DFT results

compound; system; theory; remark; minimum energy thermochemically required for the reaction at 0 K [eV]
the gas-phase dissociative ionization e⁻ + SiMe2(nBu) → SiMe(nBu) + CH3⁺ + 2 e⁻; -; ωB97M-V//ωB97X-D3(BJ); not checked against measurements; 12.33
the gas-phase ion-pair formation e⁻ + SnMe2(CF3) → SnMe(CF3)⁻ + CH3⁺ + e⁻; -; PBE0-D3(BJ)//ωB97X-D3(BJ); not checked against measurements; 10.14
gas-phase ion-pair formation e⁻ + Sn(nBu)Cl3 → Sn(nBu)Cl2⁺ + Cl⁻ + e⁻; -; PBE0-D3(BJ)//ωB97X-D3(BJ); not checked against measurements; 7.45
gas-phase dissociative electron attachment e⁻ + TiCpH → TiCp⁻ + H; -; B2GP-PLYP-D3(BJ)//ωB97X-D3(BJ); "not checked against measurements; a ground state's spin is unsure"; 2.67
the gas-phase ion-pair formation e⁻ + BClBr → BCl⁺ + Br⁻ + e⁻; -; ωB97M-V//ωB97X-D3(BJ); not checked against measurements; 9.22
the gas-phase ion-pair formation e⁻ + PbS2 → PbS⁺ + S⁻ + e⁻; -; ωB97M-V//ωB97X-D3(BJ); not checked against measurements; 8.39
gas-phase dissociative ionization e⁻ + SiMe(OMe)3 → SiMe(OMe)2⁺ + OCH3 + 2 e⁻; -; r2SCAN-D4//ωB97X-D3(BJ); not checked against measurements; 10.95
gas-phase ion-pair formation e⁻ + Ru(chd) → Ru⁻ + chd⁺ + e⁻; chd: 1,3-cyclohexadiene; PBE0-D3(BJ)//ωB97X-D3(BJ); "not checked against measurements; an atom's spin-orbit lowering may be too small"; 9.27
gas-phase dissociative electron attachment e⁻ + SeH(SMe) → SeH + SMe⁻; -; PBE0-D3(BJ)//ωB97X-D3(BJ); not checked against measurements; 0.67
production of PF3⁻ plus IrCl(PF3) by dissociative attachment of a free electron to vapor-phase IrCl(PF3)2; -; PBE0-D3(BJ)//ωB97X-D3(BJ); "not checked against measurements; includes a large, rough spin-orbit shift"; 2.83
gas-phase ion-pair formation e⁻ + Cr(acac) → Cr⁺ + acac⁻ + e⁻; acac: acetylacetonato; PBE0-D3(BJ)//ωB97X-D3(BJ); not checked against measurements; 7.69
the gas-phase dissociative electron attachment e⁻ + AuF2 → AuF⁻ + F; -; B2GP-PLYP-D3(BJ)//ωB97X-D3(BJ); "not checked against measurements; includes a large, rough spin-orbit shift; an electronic state is unsure"; 0.72
gas-phase dissociative electron attachment e⁻ + i-C3F7OCH3 → i-C3F7 + OCH3⁻; parent molecule: heptafluoroisopropyl methyl ether; ωB97M-V//ωB97X-D3(BJ); not checked against measurements; 2.43
electron-attachment-induced cleavage of vapor-phase CHClI into neutral CHCl and the atomic iodine anion; -; CCSD(T)//ωB97X-D3(BJ); "not checked against measurements; a ground state's spin is unsure; spin-contaminated"; -0.62
gas-phase dissociative electron attachment e⁻ + SeMe(vinyl) → SeMe + C2H3⁻; -; ωB97M-V//ωB97X-D3(BJ); not checked against measurements; 2.38
gas-phase dissociative ionization e⁻ + BH2(tBu) → BH(tBu)⁺ (rearranged) + H + 2 e⁻; -; B2GP-PLYP-D3(BJ)//ωB97X-D3(BJ); not checked against measurements; 10.19
gas-phase ion-pair formation e⁻ + AsCl2(SMe) → AsCl2⁺ + SMe⁻ + e⁻; -; ωB97M-V//ωB97X-D3(BJ); not checked against measurements; 9.27
production of NC4H8⁻ plus SiH3 by dissociative attachment of a free electron to vapor-phase SiH3(NC4H8); ligand: pyrrolidino; CCSD(T)//ωB97X-D3(BJ); not checked against measurements; 3.18
the gas-phase ion-pair formation e⁻ + SnPhCl3 → SnPhCl2⁺ + Cl⁻ + e⁻; -; B2GP-PLYP-D3(BJ)//ωB97X-D3(BJ); not checked against measurements; 7.58
gas-phase ion-pair formation e⁻ + Zr(NMe2)(OH)3 → Zr(OH)3⁺ + NMe2⁻ + e⁻; -; PBE0-D3(BJ)//ωB97X-D3(BJ); not checked against measurements; 9.48
the gas-phase dissociative ionization e⁻ + tBu-amd → CH3C(N)NC(CH3)3⁺ (rearranged) + tBu + 2 e⁻; parent molecule: the neutral radical of the N,N'-di-tert-butylacetamidinato ligand; ωB97M-V//ωB97X-D3(BJ); not checked against measurements; 8.57
electron-attachment-induced cleavage of vapor-phase Al(SiH3)Cl2 into neutral Al(SiH3)Cl and the atomic chlorine anion; -; r2SCAN-D4//ωB97X-D3(BJ); not checked against measurements; 1.35
MnO⁺ + Cl + 2e⁻ channel in electron ionization of gaseous MnOCl; -; PBE0-D3(BJ)//ωB97X-D3(BJ); not checked against measurements; 12.35
the gas-phase dissociative ionization e⁻ + c-C3H6 → C3H5⁺ (SMILES [CH]1CC1) (rearranged) + H + 2 e⁻; parent molecule: cyclopropane; B2GP-PLYP-D3(BJ)//ωB97X-D3(BJ); this method's mean absolute error is over its lab check's limit; 11.24